Simulation summary

orthorhombic Al2GeO4(OH)2 (Pna2_1) by r2SCAN → volume 8.5 A^3/atom
orthorhombic intermetallic Dy2Cu2Sn (Cmmm) by r2SCAN → ΔE_f -0.53 eV/atom